Simulation summary

We ran RPBE//rev-vdW-DF2 on Cu(P(CH3)3)(acac) adsorbed on Al/Cu-terminated η2-CuAl(001) (axes b < c < a) (acac: acetylacetonate) (remark: the same calculation in rev-vdW-DF2 missed its lab check) and found that its adsorbate binding energy (negative = attractive) is -1.33 eV and its ΔE_form, energy zero set by solid Cu and CH₄, H₂O, PH₃ and H₂ gases is 6.79 eV. When the point defect Agᵢ in ZnTe in F-43m is calculated with DD-RSH-CAM, the nearest-neighbour distance d_NN of Ag (neighbour: Zn), charge +1 is 2.76 Å. When the point defect Na(Al) in Al₂SbAs in P-4m2 (ordered phase of the alloy) is calculated with HSE06 (remark: spin-orbit coupling matters here, and is left out; may be too deep), the trap level E_t − E_v (0/1-) is 0.28 eV, the trap depth E_c − E_t (0/1-) is 1.06 eV, the trap level E_t − E_v (1-/2-) is 0.86 eV and the trap depth E_c − E_t (1-/2-) is 0.49 eV. We ran HSE06-D3(BJ)//r²SCAN+rVV10 with a ωB97M-V cluster correction on the reaction O-VCl3* + H2O + H2O → O-VCl2(OH)* + HCl + H2O (co-reactant's ligand exchange; following O-H* + VCl4 → O-VCl3* + HCl; the grafted V is bonded to one O and one OH of the surface) on alpha-cristobalite SiO₂ (101) surface, single silanol coverage 4.9 /nm² (1.63 nm² surface cell) (remark: r2SCAN+rVV10 missed its lab check on barriers) and found that its transition-state energy relative to the adsorbed state is 1.02 eV, its ΔE_TS with reactants at infinite separation as reference is -0.53 eV, its backward barrier from the adsorbed products is 0.08 eV and its maximum uphill energy along the full pathway through desorption, from any state to any later one is 1.54 eV. When a C atom (in C6H17HfN2O; bonded to 3 H and C; one of 2 alike) of the adsorbed product of the step O-Hf(NEtMe)3* + H2O → O-Hf(NEtMe)2(OH)* + HNEtMe (earlier: Hf(NEtMe)4 binds at O-H and loses NEtMe as HNEtMe) on OH-terminated m-ZrO₂(-111) (4.5 bridging OH nm⁻²) (adsorbed at a surface density of 0.75 × 10¹⁴ per cm²) is calculated with r²SCAN ΔSCF on r²SCAN+rVV10 geometries (remark: not checked against measurements; the product may have lower forms), the C 1s CLS (ref.: C bonded to 3 H and 1 C in gaseous Hf(NMeEt)4) is -0.82 eV, the ΔE_IS(C 1s) vs. C bonded to 3 H and C in gaseous Hf(NEtMe)4 is 0.22 eV and the final-state part of the C 1s binding-energy shift vs. C bonded to 3 H and C in gas-phase Hf(NEtMe)4 is -1.04 eV. We ran r²SCAN molecular dynamics on one impact of a neutral 75 eV Ar atom on bare Mo(110) (incident along the normal, aimed at a point 0.1 Å from the middle of the widest gap between the top atoms, on a line that passes 1.56 Å from Mo at the top and 1.72 Å from Mo at the top, slab at 0 K, depths below the host's highest atom, negative above it) (remark: one trajectory, not a mean) and found that its potential energy change ΔV at 22.1 fs along the trajectory is 23.41 eV, its potential energy change ΔV at 26.4 fs along the trajectory is 24.32 eV, its potential energy change ΔV at 30.4 fs along the trajectory is 44.99 eV, its potential energy change ΔV at 68.8 fs along the trajectory is 26.59 eV, its potential energy change ΔV at 163.4 fs along the trajectory is 41.00 eV and its potential energy change ΔV at 225.9 fs along the trajectory is 34.20 eV. When the Sc(Hf)–Ti(Hf) pair in ZrHfO₄ in Pc (polar orthorhombic phase, alternating Hf/Zr (001) layers, charge state -1) is calculated with r²SCAN (remark: such values missed their lab check), the O 1s E_B(defective) − E_B(pristine) in the initial-state picture for an atom 0.9 Å from the defect centre is 0.17 eV, the O 1s E_B(defective) − E_B(pristine) in the initial-state picture for an atom 2.1 Å from the defect centre is -0.30 eV, the O 1s E_B(defective) − E_B(pristine) in the initial-state picture for an atom 2.4 Å from the defect centre is -0.36 eV, the O 1s E_B(defective) − E_B(pristine) in the initial-state picture for an atom 2.5 Å from the defect centre is 0.06 eV, the O 1s E_B(defective) − E_B(pristine) in the initial-state picture for an atom 2.6 Å from the defect centre is -0.13 eV and the O 1s E_B(defective) − E_B(pristine) in the initial-state picture for an atom 2.8 Å from the defect centre is -0.40 eV. We ran PBEsol ΔSCF on r²SCAN+rVV10 geometries on an F atom (bonded to C; F-C 1.35 Å; one of 2 alike) of intact adsorbed hexafluorobutadiene on bare (001) surface of C54-TiSi₂ (adsorbed at a surface density of 0.64 × 10¹⁴ per cm²) (remark: not checked against measurements; the thin slab distorts; the surface is metastable, as it has a lower form; at best metastable, as a reacted form is lower) and found that its ΔE_B(F 1s) + Φ(adsorbate-free surface), relative to the average over 2 F bonded to C in gaseous C₄F₆ is -3.22 eV. We ran r²SCAN on HSE06 geometries on the Mg(B)–Hᵢ pair in zincblende BN (charge +1, spin 1/2, about Cs symmetry, nucleus: Mg with 4 N at 1.83 to 1.86 Å, part of the defect, 1.86 Å from the atom with the most spin) (remark: probably depends on the cell's size) and found that its magnesium-25 quadrupole coupling constant eQV_zz/h is -10.8 MHz and its integrated spin magnetization in the atom's Voronoi volume is 0.017 electrons. We ran HSE06 on the point defect Ni(Ga) in zincblende GaP (ground-state structure at each charge state q) (remark: the spin is unsure; not checked against measurements) and found that its relaxation volume of the defect with charge 0 is -5.8 Å³, its rate of change of formation energy with (001) in-plane biaxial tensile strain at charge 0 is 37 meV/% and its strain coefficient of the formation energy for uniaxial stress along [110], tension positive, charge state q = 0 is 18 meV/%. When a-Ga₂O₃ (quenched sample no. 8, free of defects) is calculated with LAK ΔSCF on r²SCAN geometries (remark: such values missed their lab check; a learned potential made the glass), the Δ[E_B(O 1s) − E_B(Ga 2p)] (mean binding energies, relative to crystalline β-Ga₂O₃) is -0.10 eV. We ran r²SCAN+rVV10 on the band of the Mo-O stretch of O bonded to Mo (one mode per cell) at the reacting site after the step O-H* + O-MoO2Cl* → (O)2MoO2* + HCl (earlier: MoO2Cl2 binds at O-H and loses Cl as HCl) on hydroxylated monoclinic HfO₂(001) (bridging OH density 7.6 nm⁻²) (cell area 1.1 nm²) (remark: the product may have lower forms) and found that its average length of the stretching bonds is 1.681 Å and its axial component of the bond's Cartesian interatomic force constant is 50.8 eV/Å². We ran r²SCAN molecular dynamics on the recoil ejection of N from the surface of (110) surface of copper, initially bare, with 2.8 nitrogen atoms added per square nanometer (N knocked outward at 0° to the surface normal, starting 0.02 Å below the highest atom, 4 N-Cu bonds to the substrate, 0.72 nm² supercell at 0 K) (remark: not checked against measurements) and found that its estimated final outward KE of ejected N following a recoil of 5.247 eV is 0.06 eV and its estimated final outward KE of ejected N following a recoil of 6.893 eV is 1.94 eV. We ran r²SCAN on an O atom (bonded to 4 In; 3.57 Å from the defect) at an O vacancy (charge 0; the missing O was bonded to 3 In and 1 Ga; nearest metals Ga at 1.5 Å, In at 2.2 Å, In at 2.2 Å, In at 2.8 Å and In at 3.6 Å) in a-In–Ga–Zn–O with cation ratio In:Ga:Zn = 10:1:1 (remark: such values missed their lab check; a learned potential made the glass; the structure isn't a minimum in HSE06; includes a lasting rearrangement of the glass; the sign means little, as η is near 1) and found that its C_Q (e²qQ/h) of ¹⁷O is 0.47 MHz and its asymmetry parameter of the nuclear quadrupole interaction is 0.91. We ran r²SCAN on a Ga atom (bonded to 4 O at 1.82 to 1.87 Å) in a-In–Ga–Zn–O with cation ratio In:Ga:Zn = 1:1:2 (quenched sample no. 8, free of defects) (remark: such values missed their lab check; a learned potential made the glass) and found that its nuclear quadrupole coupling constant C_Q of ⁷¹Ga is -13.8 MHz and its asymmetry parameter of the nuclear quadrupole interaction is 0.73. We ran r²SCAN+rVV10//rev-vdW-DF2 on SiHCl₂ adsorbed at Co/Si-terminated CoSi(100) with 1.3 nm⁻² of pre-adsorbed iPr-amd (1.56 nm² cell, iPr-amd: N,N'-diisopropylacetamidinate) (remark: the same calculation in rev-vdW-DF2 missed its lab check on clean surfaces; the slab's lower magnetic state isn't used) and found that its E_form (ref. HCl(g), SiH₄(g), H₂(g)) is -3.67 eV.